First-principles data

r²SCAN+rVV10 predicts that the band of the antisymmetric Si-Cl stretch of Cl bonded to Si (2 modes per cell) at the reacting site after the step SiHCl3(g) → SiCl3* + H* (at the two atoms of one dimer (bare Si and bare Si)) on bare Si(001) slab with the (2×1) reconstruction (simulation cell of 2.4 nm²) (remark: the product may have lower forms) has a mean length of the stretching bonds of 2.048 Å and a Cartesian force constant between the bond's two atoms (along the bond) of 14.5 eV/Å².
r²SCAN-D4//ωB97X-D3(BJ) predicts that the gas-phase dissociative electron attachment e⁻ + In(NHMe)3 → In(NHMe)2⁻ + NHMe (remark: not checked against measurements) has a thermochemical threshold energy at 0 K of 0.51 eV.
one-shot HSE06 on r²SCAN+rVV10 orbitals and geometries gives a freestanding (001)-oriented ZrO2 thin film 6 cation layers thick, cut from the ferroelectric orthorhombic Pca2_1 phase (polar direction [001], H2O taken up on top and bottom (2 each per 27 Å² cell), faces identified by the polarization of the freshly cut slab) (remark: the same calculation in r2SCAN+rVV10 missed its lab check; the film left that phase as it relaxed, and what it became depends on the search; rough, as the bare film leaves this phase) an energy change from the bare film (per H2O taken up, negative if favorable) of -1.345 eV.
HISS gives substitutional N on the O site in amorphous In-Zn-O (In:Zn = 2:1) (site: O, original first shell: 3 In at 2.09/2.22/2.25 Å + 1 Zn at 2.47 Å) (remark: a learned potential made the glass; not checked against measurements, and a related check on crystals missed; one site in one model; includes a lasting rearrangement of the glass) a reaction energy of filling the O vacancy (negative if favourable) (from ½N2, charge 0 when empty and -1 when filled, Fermi level at the conduction band minimum) of 0.51 eV and a reaction energy of filling the O vacancy (negative if favourable) (from ½N2, charge +2 when empty and -1 when filled, Fermi level at the conduction band minimum) of 1.51 eV.
HSE predicts that an Au_i center in sapphire (alumina) (μ_tot(q = +2) = 1 μB, μ_tot(q = +1) = 0 μB) (remark: the same atoms are lower as another defect; it has rearranged away from the named sites) has a mass-weighted displacement ΔQ between the charge states (+2/+1) of 6.10 amu^½ Å and a largest displacement of an atom between the charge states (+2/+1) of 0.41 Å.
LAK ΔSCF on r²SCAN geometries predicts that an N atom (bonded to 5 Ti at 2.03 to 2.11 Å; in the electrode's outer plane) in a stack of HfO2 (monoclinic, (010) orientation) between TiN(001) electrode layers (remark: atoms' shifts narrowly missed their lab check; one small model of the interface; the stack has a lower, rebuilt form) has a core-level N 1s binding energy (from the Fermi level, calibrated to one measured line) of 396.55 eV and a core-level N 1s binding-energy shift (relative to the mean line inside the electrode) of -0.42 eV.
transition-state theory on r²SCAN+rVV10 predicts that the reaction N-H* + MoF6 → N-MoF5* + HF at a full inhibitor layer of acetic acid (bound by AcOH + NH2* → C2H3O2* + NH3; 4.3 per nm²), less one molecule per cell, on amorphous Si3N4 with surface densities of 4.3 NH2 and 4.3 NH per nm² (supercell area 1.16 nm², p_gas = 10 Pa) (remark: not checked against measurements; its edge-sharing tetrahedra may be unusually reactive; one patch of a glass that a learned potential made; the slab has a lower form; with estimated vibrations) has a log10 of the net rate per site in s⁻¹, ignoring competing reactions (250 °C) of -3.2, a log10 of the net rate per site in s⁻¹, ignoring competing reactions (400 °C) of -2.5 and a log10 of the net rate per site in s⁻¹, ignoring competing reactions (550 °C) of -2.0.
HSE06 (partly with r²SCAN force constants) + T-matrix and Boltzmann transport gives H on As's site in zinc-blende AlAs (F-43m) (neutral, H relaxed off the site, like an interstitial beside a vacancy, 1e20 defects/cm³) (remark: the same calculation in r2SCAN missed its lab check) a mean phonon-defect scattering rate from the mass change alone (0.5 THz) of 0.015 ns⁻¹, a mean phonon-defect scattering rate from the mass change alone (1 THz) of 0.23 ns⁻¹, a mean phonon-defect scattering rate from the mass change alone (1.5 THz) of 1.2 ns⁻¹, a mean phonon-defect scattering rate from the mass change alone (2 THz) of 3.8 ns⁻¹, a mean phonon-defect scattering rate from the mass change alone (3 THz) of 23 ns⁻¹ and a mean phonon-defect scattering rate from the mass change alone (4 THz) of 71 ns⁻¹.
transition-state theory with Eckart tunneling on ωB97M-V//ωB97X-D3(BJ) predicts that the gas-phase silylation reaction CuCl + Si2Cl6 → Cu(SiCl3) + SiCl4 (remark: not checked against measurements; overstated, as the saddle lies below the reactants) has a log10 of the rate constant in cm³ molecule⁻¹ s⁻¹ (100 °C, high-pressure limit) of -14.5, a log10 of the rate constant in cm³ molecule⁻¹ s⁻¹ (200 °C, high-pressure limit) of -14.4, a log10 of the rate constant in cm³ molecule⁻¹ s⁻¹ (300 °C, high-pressure limit) of -14.3 and a log10 of the rate constant in cm³ molecule⁻¹ s⁻¹ (400 °C, high-pressure limit) of -14.2.
PBEsol on rescaled r²SCAN geometries predicts that the bound vacancy–phosphorus pair in cubic Rh (rhodium) (Fm-3m) (phosphorus uptake from gaseous P2 at a site bordered by 12 Rh, counting the cost of creating the vacancy) (remark: not checked against measurements; it has a very soft mode at the vacancy, so its vibrations are rough) has a solution energy (with zero-point energy from r2SCAN) of -1.55 eV.
r²SCAN predicts that the Cl_C–O_i pair in 4H-silicon carbide (4H polytype, charge +3, C1 symmetry, local vibrational mode: the only one, an asymmetric C-O-Si stretch) (remark: the structure may be metastable in r2SCAN) has a harmonic wavenumber of 1192 cm-1, a harmonic wavenumber (¹⁸O in place of ¹⁶O at the defect's O) of 1156 cm-1 and a harmonic wavenumber (¹³C in place of ¹²C at a C 1.43 Å from the defect's O) of 1176 cm-1.
r²SCAN-D4//ωB97X-D3(BJ) gives dissociative ionization of gaseous SnCl2(NH2) by electron impact to give SnCl2 + NH2⁺ + 2 e⁻ (remark: not checked against measurements) a thermochemical threshold energy at 0 K of 12.39 eV.
r²SCAN+rVV10 predicts that the reaction B-O + HF → B-F + H-O of one molecule with one B-O bond in Si30B8O72 model of borosilicate glass with four B for every 15 Si (at one 1.37 Å bond picked for a low transition state, with the attacked B bonded to 3 O, and the leaving O to 1 B and 1 Si at an angle of 125° to the bond, at the transition state) (remark: the glass is a bond-switching model; the attacked bond doesn't fully break) has a Bader charge of the attacked B of 2.44 e, a Bader charge of the leaving O of -1.57 e, a Bader charge of the molecule's F of -0.77 e and a Bader charge of the transferred H of 0.70 e.
harmonic transition-state theory on optB88-vdW//rev-vdW-DF2 predicts that the elementary step SiCl2F2* + * → SiCl2F* + F* on tetragonal WSi2(112) with Si termination (remark: the same calculation in rev-vdW-DF2 missed its lab check on barriers) has a log10 of the forward rate constant in s⁻¹ (200 °C) of 1.2, a log10 of the forward rate constant in s⁻¹ (300 °C) of 3.2, a log10 of the forward rate constant in s⁻¹ (400 °C) of 4.5, a log10 of the backward rate constant in s⁻¹ (300 °C, per site at unit coverages) of -7.0 and a log10 of the reaction probability per collision from the gas (300 °C) of -9.6.
RPBE//rev-vdW-DF2 predicts that SiCl(CH3)2(ads) → Si(CH3)2(ads) + Cl(ads) on the Ir(111) surface (remark: not checked against measurements) has a reaction energy (each species adsorbed separately) of 0.00 eV.
r²SCAN+rVV10 predicts that AlN in the flat-layer P6_3/mmc-type hexagonal structure (planarity imposed), with Zn on 25% and Si on 25% of cation sites (0 GPa, Al24Zn12Si12N48 quasirandom supercell, single configuration) (remark: not checked against measurements) has an energy relative to the wurtzite phase of 392.8 meV per formula unit.